According to r²SCAN with HSE06's opening, amorphous SiO2/largely crystalline HfO2 with an oxide layer of 75% Zr and 25% Ga (remark: a learned potential made the glass) has a calculated energy gap of the slab of 4.999 eV.
According to r²SCAN+rVV10 with HSE06 band edges, the orthorhombic NaMgF3 (010)/cubic SrTiO3 (100) interface has a valence band step from SrTiO3 to NaMgF3 of -4.21 eV and a conduction band step from SrTiO3 to NaMgF3 of 2.06 eV.